Computed values

Crystal & Symmetry & System & Theory & Remark & Result \\
\hline
Ti$_2$VCN$_2$ & P-3m1, #164 & [0001] axis strained uniaxially by -0.8% & PBE & doubtful & volume 9.4 Å³ per atom \\
gallium monosulfide & - & two-dimensional (2D) nanosheet & PBEsol & doubtful & mean NN distance 2.348 Å \\